Simulation summary

Sc5Te4 (I4/m) was studied in r²SCAN, where its density equals 4.98 g/cm³, its energy above competing phases equals 53 meV/atom, its cohesive energy equals 4.40 eV/atom and its states at Fermi level equals 0.74 per eV per atom.